Simulation summary

compound & space group & functional & volume [Å3/atom] \\
\hline
CoO$_8$I$_2$ & R$\bar{3}$, rhombohedral & rev-vdW-DF2 & 14 \\
TaNbO$_5$ & Cm, monoclinic & MACE-MPA-0 (machine-learned potential) & 19 \\